Computed values

When a Zn atom (with a share of the trapped electrons; neighbours O at 2.03, 2.03 and 2.05 Å; nearest metal Zn at 2.49 Å; 2.82 Å from the defect) at an O vacancy holding one H (charge -1; as H on metal; the missing O was bonded to 1 In and 2 Zn; nearest metals Zn at 1.8 Å, In at 2.1 Å, Zn at 2.8 Å, Zn at 2.8 Å and Zn at 3.0 Å) in amorphous phase of In-Ga-Zn-O with 1:3:6 cation stoichiometry is calculated with HSE06 ΔSCF on r2SCAN geometries (remark: not checked against measurements; a learned potential made the glass; it may ionize in a larger cell; metals trap two of the electrons, and in HSE06 such forms are almost never as stable as charge +1; without the cell's charged background, about 0.2 eV higher per unit of positive charge), the core-level Zn 2p binding-energy shift (relative to its element's mean in the defect-free film) is -0.31 eV.